Calculated properties

r²SCAN with HSE06 band edges predicts that N vacancy in orthorhombic MgSiN2 (Pna21) (site 4a at 0.11 0.16 0.42, in the growth that favours it most) has a formation energy with Fermi level at valence band top (charge +3) of -1.95 eV, a formation energy with Fermi level at valence band top (charge +2) of -1.35 eV, a formation energy with Fermi level at valence band top (charge +1) of -0.43 eV, a formation energy with Fermi level at valence band top (charge 0) of 3.24 eV, a formation energy with Fermi level at valence band top (charge -1) of 7.58 eV and a formation energy with Fermi level at valence band top (charge -2) of 13.10 eV. r²SCAN with HSE06 band edges predicts that F on the S site in spinel Sc2ZnS4 (in the growth regime where the defect forms most readily) has a formation energy with Fermi level at valence band top (charge +1) of -1.00 eV and a formation energy with Fermi level at valence band top (charge 0) of 0.56 eV. r²SCAN+rVV10 with HSE06 band edges gives an O interstitial in iodosyl sulfate (C2/c) (μi fixed by the host's decomposition phases) (remark: further charges may be stable) a formation energy with Fermi level at valence band top (charge +2) of 0.22 eV, a formation energy with Fermi level at valence band top (charge 0) of 0.34 eV, a formation energy with Fermi level at valence band top (charge -1) of 3.35 eV and a formation energy with Fermi level at valence band top (charge -2) of 5.24 eV. r²SCAN with HSE06 band edges predicts that Au vacancy in AgAuF4 (I4/mcm) (in the growth that favours it most) (remark: further charges may be stable) has a formation energy with Fermi level at valence band top (charge +1) of 1.29 eV, a formation energy with Fermi level at valence band top (charge 0) of 1.55 eV, a formation energy with Fermi level at valence band top (charge -1) of 2.97 eV, a formation energy with Fermi level at valence band top (charge -2) of 5.02 eV and a formation energy with Fermi level at valence band top (charge -3) of 7.70 eV. r²SCAN with HSE06 band edges gives Mg on the Ga site in Ga8As7P (F-43m) (16e site at (0.62, 0.62, 0.62), most favorable growth conditions for the defect) a formation energy with Fermi level at valence band top (charge 0) of 0.96 eV and a formation energy with Fermi level at valence band top (charge -1) of 0.99 eV. r²SCAN+rVV10 with HSE06 band edges gives Sm on the Cu site in MoCu2Se4 (P-42m) (in the growth regime where the defect forms most readily) (remark: further charges may be stable) a formation energy with Fermi level at valence band top (charge +2) of 2.08 eV, a formation energy with Fermi level at valence band top (charge +1) of 2.51 eV and a formation energy with Fermi level at valence band top (charge 0) of 3.65 eV. r²SCAN with HSE06 band edges gives a vacancy on the Ag sublattice in In2CuAgS4 (I-42m) (in the growth regime where the defect forms most readily) a formation energy with Fermi level at valence band top (charge 0) of 0.91 eV and a formation energy with Fermi level at valence band top (charge -1) of 0.99 eV. r²SCAN+rVV10 with HSE06 band edges gives an Ag-on-Ga antisite defect in Ga2Ag2Te3Se (C2) (in the growth regime where the defect forms most readily) a formation energy with Fermi level at valence band top (charge 0) of 1.46 eV, a formation energy with Fermi level at valence band top (charge -1) of 1.64 eV and a formation energy with Fermi level at valence band top (charge -2) of 2.13 eV. r²SCAN+rVV10 with HSE06 band edges gives P on the S site in beta-germanium disulfide (P2_1/c) (4e site at (0.07, 0.17, 0.6), most favorable growth conditions for the defect) a formation energy with Fermi level at valence band top (charge +2) of 0.39 eV, a formation energy with Fermi level at valence band top (charge +1) of -0.03 eV, a formation energy with Fermi level at valence band top (charge 0) of 1.30 eV and a formation energy with Fermi level at valence band top (charge -1) of 3.24 eV. r²SCAN with HSE06 band edges gives interstitial Ni in MgO (Fm-3m) (in the growth that favours it most) (remark: further charges may be stable) a formation energy with Fermi level at valence band top (charge +2) of 2.00 eV, a formation energy with Fermi level at valence band top (charge +1) of 4.06 eV and a formation energy with Fermi level at valence band top (charge 0) of 8.10 eV. r²SCAN with HSE06 band edges gives Pr on the Na site in RuYNaH6 (F-43m) (in the growth regime where the defect forms most readily) (remark: further charges may be stable) a formation energy with Fermi level at valence band top (charge +2) of -5.42 eV. r²SCAN+rVV10 with HSE06 band edges predicts that a vacancy on the Y sublattice in YRbS2 (R-3m) (in the growth regime where the defect forms most readily) (remark: further charges may be stable) has a formation energy with Fermi level at valence band top (charge +3) of 1.73 eV, a formation energy with Fermi level at valence band top (charge +2) of 2.20 eV, a formation energy with Fermi level at valence band top (charge +1) of 2.59 eV, a formation energy with Fermi level at valence band top (charge 0) of 4.09 eV, a formation energy with Fermi level at valence band top (charge -1) of 5.05 eV and a formation energy with Fermi level at valence band top (charge -2) of 6.19 eV.